Computed values

Al3CrO6 (space group R3, no. 146) was studied in r2SCANh, where its calculated direct gap Eg^dir equals 5.10 eV and its calculated density equals 4.35 g/cc. BeLiN (space group Pnma, no. 62) was studied in r2SCAN+rVV10, where its calculated density equals 2.52 g/cc and its E_coh equals 4.39 eV per atom.